[PBEsol] Cd3Mg2STe4 (No. 8): Debye temperature (elastic) = 176.7 K
[HSE06] SrRu2Ga5 (No. 71): Debye temperature (elastic) = 274.8 K
[r2SCAN] VCrMnGe (No. 216) (remark: doubtful): Debye temperature (elastic) = 500.0 K
[r2SCAN] elemental lithium (No. 139): Debye temperature (elastic) = 378.6 K [experiment: Li (Im-3m): Debye temperature = 335 K (calorimetric)]
[r2SCAN] MoCu2 (I4/mmm): Debye temperature (elastic) = 381.1 K
[r2SCAN] GaBAs2 (No. 160): Debye temperature (elastic) = 447.4 K
[PBEsol] TaMn2Ga (No. 225): Debye temperature (elastic) = 426.9 K
[PBEsol] CuPtF6 (P-1): Debye temperature (elastic) = 223.6 K
[PBEsol] Zr2CoPdSi2 (No. 12): Debye temperature (elastic) = 504.3 K
[PBEsol] HfCdGa2 (No. 123), on the lattice of HfZnGa2: Debye temperature (elastic) = 348.2 K
[PBEsol] RbCaClBr2 (No. 63), on the lattice of KCaClBr2: Debye temperature (elastic) = 197.3 K
[SevenNet-l3i5 (machine-learned potential)] AuSbO2 (No. 12): Debye temperature (elastic) = 177.7 K
[PBEsol+D3(BJ)] Ca2ZnO3 (P-3m1): Debye temperature (elastic) = 577.8 K
[PET-OMat-S (machine-learned potential)] anticotunnite dilithium sulfide: Debye temperature (elastic) = 441.0 K
[r2SCAN] RhNi7 (Fm-3m): Debye temperature (elastic) = 498.9 K
[LDA] B2 RhFe (No. 221), on the lattice of RhGa: Debye temperature (elastic) = 381.8 K